With r2SCAN+rVV10, we obtain for Bi2SbSe3 (space group P-3m1) a formation energy of -0.36 eV/atom.

With DFT-r2SCAN, we obtain for La6Ti5TcSb5AsO36 (space group C2) a computed band gap of 1.79 eV.

Calculations on NbWO4 (space group Pbcn) with r2SCANh (remark: the magnetic order is undecided) yield a net magnetic moment of 0.00 μB/atom.

Calculations on Na2Ba3HgPo2Te2 (space group R-3m) with DFT-HSE06 yield a computed least direct gap of 2.09 eV.

Calculations on Sc2ZrB4Bi2 (space group P-3m1) with DFT-r2SCAN yield a formation energy of -0.73 eV/atom.

With DFT-HSE06, we obtain for NaZn6Al17Te32 (space group P-4) a computed band gap of 2.43 eV.

With r2SCAN+rVV10, we obtain for the (100) facet of CoGeSe (space group P2_1/c) (nonmagnetic calculation) a surface energy of 1.06 J/m2.

Calculations on ordered SnTe0.25Se0.75 (space group P2_13) with r2SCAN+rVV10 yield a density of 5.96 g/cm³, an energy above competing phases of 34 meV/atom and a cohesive energy of 3.45 eV/atom.

With DFT-r2SCAN, we obtain for Ta12Au6N5 (space group C2/m) (nonmagnetic calculation) a volume of 14.9 Å³/atom.

Calculations on CaMg2Zr3N6 (space group Fddd) with DFT-r2SCAN yield a volume of 12.0 Å³/atom.

Calculations on chromium(III) arsenite (space group Pnma) with r2SCAN+U yield a density of 5.50 g/cm³ and an energy above competing phases of 149 meV/atom.

Calculations on Zn13CrO14 (space group P1) with DFT-PBEsol yield a volume of 11.8 Å³/atom.